## tetragonal La2Mo3O12 (space group P-42_1m)
DFT (r2SCAN) results
electron–LO-phonon coupling constant α_e: 5.36
electron-polaron binding energy E_b: 287 meV
polaron mass for electrons: 10 m_e
mean longitudinal optical phonon energy: 49 meV

## SiTeS (space group P21/c)
r2SCAN+rVV10 and r2SCAN results
electron–LO-phonon coupling constant α_e: 0.514
electron-polaron binding energy E_b: 25 meV
polaron mass for electrons: 0.85 m_e
mean longitudinal optical phonon energy: 47 meV

## Sr2Bi2O7 (space group Imma)
DFT (r2SCAN) results
electron–LO-phonon coupling constant α_e: 1.49
electron-polaron binding energy E_b: 70 meV
polaron mass for electrons: 0.40 m_e
mean longitudinal optical phonon energy: 46 meV

## Sr2Sb2O2Te3 (space group C2/m)
r2SCAN+rVV10 and r2SCAN results
electron–LO-phonon coupling constant α_e: 1.19
electron-polaron binding energy E_b: 24 meV
polaron mass for electrons: 0.43 m_e
Fröhlich polaron coupling constant for holes: 0.867
binding energy of the hole polaron: 17 meV
polaron-renormalised hole mass: 0.28 m_e

## tetragonal SrLa2Te4 (space group I-42d)
r2SCAN+rVV10 and r2SCAN results
electron–LO-phonon coupling constant α_e: 1.05
electron-polaron binding energy E_b: 21 meV
polaron mass for electrons: 0.60 m_e
Fröhlich polaron coupling constant for holes: 1.38
binding energy of the hole polaron: 27 meV
polaron-renormalised hole mass: 1.1 m_e

## calcium ferrite-type CaAl2O4 (space group Pnma)
DFT (r2SCAN) results
electron–LO-phonon coupling constant α_e: 2.58
electron-polaron binding energy E_b: 251 meV
polaron mass for electrons: 1.7 m_e
Fröhlich polaron coupling constant for holes: 4.26
binding energy of the hole polaron: 427 meV
mean longitudinal optical phonon energy: 94 meV

## B2 SrO
DFT (r2SCAN) results
electron–LO-phonon coupling constant α_e: 2.74
electron-polaron binding energy E_b: 162 meV
polaron mass for electrons: 1.1 m_e
mean longitudinal optical phonon energy: 57 meV

## Rb2TiSi6O15 (space group Cc)
DFT (r2SCAN) results
electron–LO-phonon coupling constant α_e: 18.4
Fröhlich polaron coupling constant for holes: 12.9
mean longitudinal optical phonon energy: 59 meV